crystal	symmetry	case	functional	result
RhPt5In2	Pbam	Co substituting for Rh, 1 in 4	r2SCAN+rVV10	density of states within about 0.4 eV of the Fermi level 0.675 states/eV per atom; spin polarisation near the Fermi level 0.64 %; net spin moment of the cell 2.393 μB; largest spin moment on one atom 2.178 μB
orthorhombic IrCuIn4	Fmmm, #69	neutral In on the Ir site, periodic cell with 24 atoms	mBEEF	density of states within about 0.4 eV of the Fermi level 0.433 states/eV per atom